Relaxed structures from a DFT study of Mn on Ga's site at the Ga core of the Lomer edge dislocation in GaAs (F-43m)

They can include metastable forms and reference structures, such as a clean host or a free molecule. Learned potentials proposed many of the starting structures, and made any amorphous part.

The defect in the dipole's cell (As280Ga279Mn, charge -2, net moment 4 μB), relaxed in r2SCAN:
560
Lattice="19.9079 -20.1493 -2.0116 19.9108 20.1493 1.9971 0 0 16.0337" pbc="T T T"
Ga 19.953 -18.004 -0.01
As 22.047 -16.566 -0.012
As 18.089 -16.497 -0.007
Ga 24.432 -12.284 -0.011
Ga 20.447 -12.24 -0.008
Ga 16.544 -12.146 -0.009
Ga 12.63 -11.989 -0.005
As 26.508 -10.891 -0.012
As 18.529 -10.753 -0.008
As 22.457 -10.804 -0.008
As 10.615 -10.682 -0.003
As 14.636 -10.683 -0.008
Ga 8.653 -6.697 0.023
Ga 12.578 -6.696 0.021
Ga 16.479 -6.556 -0.011
Ga 20.362 -6.47 -0.01
Ga 24.384 -6.463 -0.01
Ga 28.484 -6.391 -0.01
Ga 32.566 -6.391 -0.012
As 6.758 -5.225 -0.005
As 14.472 -5.225 -0.007
As 18.34 -5.035 -0.008
As 22.313 -5.025 -0.01
As 26.363 -4.979 -0.008
As 34.687 -4.978 -0.016
As 30.525 -4.876 -0.012
Ga 9.405 -1.194 0.045
Ga 11.826 -1.192 0.046
Ga 5.564 -0.819 0.002
Ga 15.668 -0.819 -0.002
Ga 1.549 -0.739 0
Ga 19.683 -0.739 -0.008
Ga 23.727 -0.699 -0.006
Ga 37.324 -0.698 -0.016
Ga 27.788 -0.631 -0.012
Ga 33.261 -0.63 -0.012
As 10.615 -5.369 0.057
As 19.556 -19.404 1.994
Ga 18.306 -15.087 1.996
Ga 22.26 -15.141 1.993
As 20.338 -13.661 1.996
As 24.343 -13.735 1.994
As 16.477 -13.524 1.995
Ga 14.632 -9.351 2.006
Ga 18.527 -9.356 1.995
Ga 22.46 -9.357 1.995
Ga 26.503 -9.401 1.992
Ga 10.615 -9.35 2.008
As 8.601 -8.044 2.018
As 12.629 -8.044 2.015
As 16.57 -7.931 1.994
As 20.467 -7.896 1.995
As 24.468 -7.926 1.994
As 28.505 -7.889 1.993
Ga 10.616 -4.042 2.034
Ga 6.85 -3.864 2.001
Ga 14.382 -3.864 1.999
Ga 18.158 -3.622 1.997
Ga 22.131 -3.593 1.995
Ga 26.231 -3.519 1.996
Ga 34.819 -3.518 1.989
Ga 30.525 -3.374 1.991
As 8.796 -2.514 2.013
As 12.435 -2.514 2.013
As 5.126 -2.214 2.003
As 16.105 -2.214 1.999
As 20.045 -2.146 1.996
As 24.059 -2.12 1.997
As 36.991 -2.119 1.987
As 28.219 -2.017 1.992
As 32.83 -2.016 1.991
Ga 8.184 1.925 2.011
Ga 13.05 1.925 2.009
Ga 4.059 2.1 2.003
Ga 17.174 2.1 1.997
Ga 21.189 2.145 1.998
Ga 25.105 2.21 1.994
Ga 35.947 2.21 1.991
Ga 28.789 2.664 1.995
Ga 32.26 2.664 1.989
As 10.616 3.112 2.002
As 6.24 3.477 2.005
As 14.993 3.476 2.002
As 19.094 3.583 1.998
As 23.052 3.652 1.995
As 26.766 3.923 1.995
As 34.284 3.922 1.99
As 30.525 4.263 1.993
Ga 8.601 7.719 2.001
Ga 12.633 7.719 2
Ga 16.709 7.865 1.999
Ga 20.694 7.91 1.996
Ga 24.596 8.004 1.995
Ga 28.511 8.161 1.994
As 10.617 9.24 2
As 14.633 9.258 2.001
As 18.683 9.345 1.997
As 22.611 9.397 1.996
As 26.505 9.466 1.993
Ga 24.663 13.593 1.99
Ga 16.758 13.687 1.998
Ga 20.779 13.679 1.995
As 18.828 15.125 1.997
As 22.802 15.114 1.994
Ga 19.951 -18.003 3.998
As 22.045 -16.564 3.998
As 18.087 -16.498 4
Ga 24.431 -12.281 3.998
Ga 16.551 -12.154 4.003
Ga 20.449 -12.24 4
Ga 12.632 -11.995 4.006
As 26.508 -10.89 3.997
As 18.531 -10.753 3.999
As 22.457 -10.802 4
As 10.615 -10.692 4.01
As 14.642 -10.695 4.007
Ga 8.633 -6.685 4.008
Ga 12.597 -6.684 4.006
Ga 16.496 -6.565 4.002
Ga 20.371 -6.473 4
Ga 24.389 -6.465 3.999
Ga 28.485 -6.391 3.997
Ga 32.566 -6.392 3.996
As 10.615 -5.372 4.026
As 6.731 -5.227 4.005
As 14.5 -5.227 4.003
As 18.353 -5.037 4.001
As 22.321 -5.026 3.999
As 26.366 -4.979 4.001
As 34.683 -4.978 3.993
As 30.525 -4.875 3.997
Ga 9.399 -1.23 4.01
Ga 11.833 -1.23 4.01
Ga 5.554 -0.82 4.007
Ga 15.677 -0.82 4.004
Ga 1.542 -0.74 4.008
Ga 19.69 -0.74 4.001
Ga 23.732 -0.7 4.002
Ga 37.32 -0.699 3.992
Ga 27.793 -0.632 3.997
Ga 33.256 -0.631 3.996
As 7.75 0.535 4.008
As 13.482 0.535 4.006
As 3.681 0.698 4.008
As 17.551 0.698 4.001
As 21.585 0.744 4.002
As 25.608 0.833 3.998
As 35.444 0.833 3.995
As 29.279 1.327 4
As 31.77 1.327 3.994
Ga 10.617 4.638 4.006
Ga 6.402 4.919 4.008
Ga 14.831 4.919 4.005
Ga 18.882 5.008 4.003
Ga 22.835 5.062 3.999
Ga 26.676 5.294 3.999
Ga 34.374 5.294 3.994
Ga 30.526 5.562 3.997
As 8.583 6.215 4.005
As 12.65 6.215 4.005
As 16.798 6.414 4.005
As 20.803 6.488 4
As 24.662 6.626 3.999
As 28.515 6.825 3.998
As 32.535 6.826 3.996
Ga 10.617 10.747 4.004
Ga 14.639 10.748 4.005
Ga 18.682 10.792 4
Ga 22.614 10.794 3.999
Ga 26.508 10.798 4.006
As 16.673 12.224 4.002
As 24.571 12.219 3.996
As 12.637 12.26 4.004
As 20.673 12.253 4
Ga 22.985 16.527 4
Ga 19.011 16.557 4.002
As 21.097 18.004 4.001
As 19.556 -19.403 6.003
Ga 18.31 -15.092 6.006
Ga 22.26 -15.141 6.003
As 20.338 -13.661 6.006
As 24.344 -13.735 6.001
As 16.481 -13.531 6.006
Ga 18.531 -9.361 6.005
Ga 22.462 -9.358 6.005
Ga 26.504 -9.401 6.001
Ga 10.615 -9.343 6.009
Ga 14.629 -9.344 6.007
As 8.604 -8.029 6.01
As 12.626 -8.029 6.008
As 16.576 -7.936 6.007
As 20.471 -7.898 6.005
As 24.47 -7.926 6.004
As 28.506 -7.888 6.002
Ga 10.616 -4.029 6.008
Ga 6.847 -3.863 6.009
Ga 14.385 -3.863 6.007
Ga 18.161 -3.623 6.006
Ga 22.134 -3.594 6.004
Ga 26.232 -3.519 6.005
Ga 34.818 -3.518 5.998
Ga 30.525 -3.373 6.001
As 8.792 -2.51 6.008
As 12.439 -2.511 6.008
As 5.122 -2.214 6.011
As 16.109 -2.214 6.007
As 20.047 -2.146 6.005
As 24.061 -2.12 6.007
As 36.989 -2.119 5.996
As 28.219 -2.016 6.002
As 32.829 -2.016 6.001
Ga 8.184 1.919 6.009
Ga 13.049 1.919 6.007
Ga 4.057 2.103 6.012
Ga 17.176 2.103 6.005
Ga 21.19 2.145 6.006
Ga 25.106 2.208 6.003
Ga 35.945 2.208 5.999
Ga 28.789 2.664 6.004
Ga 32.26 2.663 5.998
As 10.616 3.111 6.008
As 6.241 3.474 6.01
As 14.991 3.474 6.007
As 19.096 3.585 6.008
As 23.053 3.651 6.003
As 26.765 3.922 6.003
As 34.284 3.921 5.998
As 30.525 4.262 6.001
Ga 8.601 7.721 6.009
Ga 12.633 7.721 6.009
Ga 16.71 7.867 6.008
Ga 20.692 7.91 6.004
Ga 24.589 7.996 6.007
Ga 28.509 8.155 6.005
As 10.617 9.241 6.009
As 14.633 9.259 6.009
As 18.684 9.347 6.005
As 22.61 9.397 6.003
As 26.498 9.454 6.008
Ga 24.645 13.584 6.003
Ga 16.753 13.685 6.007
Ga 20.771 13.677 6.005
As 18.82 15.124 6.006
As 22.788 15.112 6.004
Ga 19.953 -18.004 8.009
As 22.047 -16.566 8.007
As 18.089 -16.498 8.012
Ga 24.433 -12.284 8.006
Ga 16.551 -12.153 8.008
Ga 20.449 -12.24 8.01
Ga 12.633 -11.994 8.01
As 26.509 -10.891 8.005
As 18.531 -10.753 8.011
As 22.458 -10.804 8.01
As 10.615 -10.692 8.008
As 14.642 -10.695 8.006
Ga 8.632 -6.685 8.011
Ga 12.598 -6.685 8.009
Ga 16.496 -6.565 8.011
Ga 20.371 -6.473 8.009
Ga 24.389 -6.464 8.008
Ga 28.485 -6.391 8.007
Ga 32.566 -6.392 8.006
As 10.615 -5.374 7.989
As 6.731 -5.226 8.014
As 14.5 -5.226 8.012
As 18.353 -5.038 8.01
As 22.321 -5.026 8.008
As 26.366 -4.979 8.01
As 34.683 -4.978 8.002
As 30.525 -4.875 8.006
Ga 9.399 -1.23 8.006
Ga 11.833 -1.23 8.006
Ga 5.554 -0.82 8.014
Ga 15.677 -0.819 8.01
Ga 1.541 -0.74 8.016
Ga 19.691 -0.74 8.009
Ga 23.732 -0.699 8.011
Ga 37.32 -0.698 8.001
Ga 27.793 -0.632 8.006
Ga 33.256 -0.631 8.006
As 7.75 0.536 8.011
As 13.482 0.536 8.009
As 3.681 0.698 8.016
As 17.551 0.698 8.009
As 21.585 0.745 8.011
As 25.608 0.833 8.008
As 35.444 0.834 8.005
As 29.279 1.328 8.009
As 31.77 1.328 8.003
Ga 10.617 4.638 8.011
Ga 6.403 4.919 8.012
Ga 14.831 4.919 8.009
Ga 18.882 5.008 8.013
Ga 22.831 5.058 8.009
Ga 26.674 5.29 8.009
Ga 34.376 5.29 8.004
Ga 30.525 5.558 8.006
As 8.583 6.215 8.012
As 12.65 6.215 8.012
As 16.798 6.413 8.012
As 20.802 6.489 8.009
As 24.658 6.619 8.01
As 28.514 6.819 8.007
As 32.537 6.82 8.005
Ga 10.617 10.747 8.013
Ga 14.638 10.748 8.014
Ga 18.68 10.791 8.01
Ga 22.61 10.789 8.009
Ga 26.512 10.805 8.007
As 16.671 12.224 8.011
As 24.565 12.214 8.008
As 12.635 12.261 8.013
As 20.67 12.252 8.01
Ga 22.981 16.526 8.009
Ga 19.008 16.556 8.011
As 21.095 18.004 8.01
As 19.561 -19.406 10.013
Ga 18.306 -15.087 10.015
Ga 22.26 -15.14 10.011
As 20.338 -13.661 10.014
As 24.345 -13.737 10.01
As 16.477 -13.524 10.015
Ga 14.633 -9.351 10.009
Ga 18.527 -9.356 10.016
Ga 22.46 -9.357 10.014
Ga 26.503 -9.401 10.01
Ga 10.615 -9.35 10.009
As 8.601 -8.043 10.003
As 12.629 -8.044 10
As 16.57 -7.931 10.019
As 20.468 -7.896 10.015
As 24.469 -7.926 10.013
As 28.505 -7.889 10.01
Ga 10.616 -4.043 9.979
Ga 6.85 -3.863 10.018
Ga 14.381 -3.863 10.016
Ga 18.158 -3.622 10.014
Ga 22.131 -3.593 10.012
Ga 26.23 -3.519 10.014
Ga 34.819 -3.518 10.007
Ga 30.525 -3.374 10.011
As 8.798 -2.514 10.003
As 12.433 -2.515 10.003
As 5.125 -2.214 10.018
As 16.106 -2.213 10.014
As 20.045 -2.145 10.013
As 24.059 -2.12 10.016
As 36.991 -2.119 10.006
As 28.219 -2.016 10.012
As 32.83 -2.016 10.011
Ga 8.183 1.925 10.009
Ga 13.05 1.925 10.007
Ga 4.059 2.1 10.021
Ga 17.174 2.1 10.014
Ga 21.188 2.144 10.017
Ga 25.104 2.209 10.012
Ga 35.948 2.209 10.009
Ga 28.789 2.663 10.015
Ga 32.261 2.663 10.008
As 10.616 3.112 10.014
As 6.24 3.477 10.015
As 14.993 3.477 10.012
As 19.094 3.583 10.018
As 23.051 3.651 10.014
As 26.765 3.921 10.014
As 34.285 3.92 10.009
As 30.525 4.261 10.011
Ga 8.601 7.719 10.017
Ga 12.633 7.719 10.017
Ga 16.709 7.865 10.017
Ga 20.693 7.91 10.014
Ga 24.589 7.997 10.011
Ga 28.508 8.155 10.009
As 10.617 9.24 10.017
As 14.633 9.258 10.018
As 18.682 9.346 10.015
As 22.609 9.397 10.015
As 26.498 9.455 10.007
Ga 24.646 13.585 10.012
Ga 16.753 13.685 10.016
Ga 20.771 13.677 10.014
As 18.821 15.124 10.015
As 22.788 15.112 10.013
Ga 19.953 -18.002 12.016
As 22.047 -16.565 12.015
As 18.088 -16.497 12.019
Ga 24.433 -12.284 12.015
Ga 20.447 -12.24 12.018
Ga 16.544 -12.146 12.019
Ga 12.63 -11.989 12.02
As 26.509 -10.891 12.014
As 18.53 -10.753 12.018
As 22.458 -10.804 12.018
As 10.615 -10.682 12.021
As 14.636 -10.683 12.021
Ga 8.654 -6.696 11.998
Ga 12.578 -6.697 11.995
Ga 16.479 -6.556 12.024
Ga 20.362 -6.47 12.019
Ga 24.384 -6.463 12.016
Ga 28.484 -6.391 12.014
Ga 32.566 -6.392 12.013
As 10.616 -5.368 11.957
As 6.758 -5.225 12.023
As 14.473 -5.226 12.021
As 18.34 -5.035 12.02
As 22.313 -5.025 12.017
As 26.363 -4.979 12.019
As 34.687 -4.978 12.011
As 30.525 -4.876 12.015
Ga 9.405 -1.195 11.973
Ga 11.826 -1.193 11.971
Ga 5.563 -0.819 12.019
Ga 15.669 -0.818 12.016
Ga 1.549 -0.739 12.025
Ga 19.683 -0.739 12.017
Ga 23.727 -0.699 12.02
Ga 37.325 -0.698 12.01
Ga 27.787 -0.631 12.016
Ga 33.261 -0.63 12.015
As 7.739 0.548 12.013
As 13.494 0.549 12.011
As 3.686 0.695 12.027
As 17.547 0.695 12.02
As 21.58 0.743 12.021
As 25.604 0.833 12.016
As 35.448 0.833 12.013
As 29.279 1.326 12.018
As 31.77 1.325 12.012
Ga 10.617 4.636 12.021
Ga 6.405 4.915 12.023
Ga 14.829 4.915 12.02
Ga 18.881 5.008 12.021
Ga 22.834 5.062 12.018
Ga 26.676 5.294 12.017
Ga 34.374 5.294 12.012
Ga 30.526 5.562 12.015
As 8.583 6.214 12.022
As 12.65 6.214 12.021
As 16.796 6.411 12.021
As 20.803 6.489 12.018
As 24.662 6.626 12.019
As 28.515 6.825 12.016
As 32.535 6.826 12.014
Ga 10.617 10.746 12.022
Ga 14.639 10.748 12.022
Ga 18.681 10.792 12.019
Ga 22.614 10.794 12.02
Ga 26.509 10.799 12.009
As 16.673 12.224 12.02
As 24.571 12.219 12.02
As 12.636 12.26 12.021
As 20.673 12.253 12.02
Ga 22.985 16.527 12.017
Ga 19.011 16.557 12.02
As 21.097 18.004 12.018
As 19.561 -19.405 14.019
Ga 18.306 -15.087 14.023
Ga 22.26 -15.14 14.019
As 20.338 -13.661 14.022
As 24.345 -13.738 14.018
As 16.477 -13.524 14.022
Ga 18.525 -9.357 14.022
Ga 22.459 -9.358 14.021
Ga 26.503 -9.401 14.018
Ga 10.615 -9.338 14.026
Ga 14.615 -9.332 14.024
As 8.616 -8.011 14.027
As 12.614 -8.011 14.025
As 16.568 -7.932 14.023
As 20.466 -7.897 14.022
As 24.468 -7.926 14.02
As 28.505 -7.888 14.018
Mn 10.618 -4.137 14.024
Ga 6.973 -3.864 14.026
Ga 14.258 -3.864 14.023
Ga 18.105 -3.622 14.023
Ga 22.108 -3.592 14.021
Ga 26.22 -3.517 14.022
Ga 34.829 -3.516 14.015
Ga 30.525 -3.367 14.018
As 8.925 -2.457 14.026
As 12.307 -2.453 14.025
As 5.212 -2.225 14.027
As 16.019 -2.225 14.023
As 20.005 -2.149 14.022
As 24.042 -2.122 14.024
As 37.008 -2.12 14.013
As 28.209 -2.016 14.019
As 32.839 -2.016 14.018
Ga 8.187 1.915 14.026
Ga 13.046 1.915 14.024
Ga 4.06 2.102 14.029
Ga 17.173 2.102 14.022
Ga 21.189 2.146 14.024
Ga 25.105 2.21 14.02
Ga 35.947 2.21 14.017
Ga 28.789 2.664 14.022
Ga 32.26 2.664 14.015
As 10.616 3.107 14.025
As 6.245 3.472 14.027
As 14.988 3.471 14.024
As 19.094 3.584 14.025
As 23.052 3.652 14.021
As 26.766 3.923 14.021
As 34.284 3.922 14.016
As 30.525 4.263 14.019
Ga 8.601 7.719 14.026
Ga 12.633 7.719 14.026
Ga 16.709 7.865 14.025
Ga 20.694 7.91 14.022
Ga 24.596 8.004 14.023
Ga 28.511 8.161 14.019
As 10.617 9.239 14.026
As 14.633 9.258 14.026
As 18.683 9.345 14.023
As 22.611 9.397 14.022
As 26.505 9.466 14.022
Ga 24.663 13.593 14.025
Ga 16.758 13.687 14.025
Ga 20.779 13.679 14.024
As 18.828 15.125 14.024
As 22.801 15.115 14.023
As 7.739 0.548 16.04
As 13.493 0.549 16.038
As 3.686 0.694 16.031
As 17.546 0.695 16.024
As 21.58 0.743 16.027
As 25.604 0.833 16.024
As 35.448 0.834 16.021
As 29.279 1.326 16.025
As 31.77 1.326 16.019
Ga 10.617 4.636 16.03
Ga 6.405 4.915 16.031
Ga 14.828 4.915 16.028
Ga 18.882 5.008 16.029
Ga 22.835 5.062 16.025
Ga 26.677 5.295 16.025
Ga 34.373 5.294 16.02
Ga 30.526 5.563 16.023
As 8.583 6.213 16.03
As 12.65 6.213 16.029
As 16.796 6.411 16.029
As 20.803 6.489 16.026
As 24.663 6.626 16.026
As 28.516 6.827 16.023
As 32.535 6.827 16.022
Ga 10.617 10.747 16.03
Ga 14.639 10.748 16.03
Ga 18.682 10.791 16.027
Ga 22.616 10.793 16.026
Ga 26.526 10.818 16.024
As 16.674 12.224 16.028
As 24.573 12.217 16.024
As 12.636 12.26 16.03
As 20.675 12.252 16.026
Ga 23.036 16.527 16.026
Ga 19.034 16.558 16.028
As 21.137 18 16.027
